formula, space group, method, result
RbCa(O₂)₃, "Pm3̄, #200", DFT (r2SCAN), calculated density 3.25 g/cm³; energy above the lowest-energy combination of other phases 8 meV atom⁻¹; energy of cohesion 3.65 eV atom⁻¹
TlIrSe₃, "Cmcm, #63", r2SCAN+rVV10, calculated density 8.69 g/cm³; energy above the lowest-energy combination of other phases 48 meV atom⁻¹; energy of cohesion 3.96 eV atom⁻¹; total DOS at the Fermi energy 0.11 per eV per atom
KFe2S2, I4/mmm, r2SCAN+rVV10, calculated density 3.78 g/cm³; energy above the lowest-energy combination of other phases 19 meV atom⁻¹; energy of cohesion 4.21 eV atom⁻¹
FrTi2F6, C2/c, r2SCAN+U, calculated density 4.67 g/cm³; energy above the lowest-energy combination of other phases 15 meV atom⁻¹